formula, symmetry, theory, lowest optical-branch frequency at the BZ center (negative for an imaginary mode) [cm^-1], electron-phonon coupling parameter, electron mean free path at 300 K [nm]
SrYPtGa, Amm2, DFT-PBEsol, 78.83, 0.488, 3.364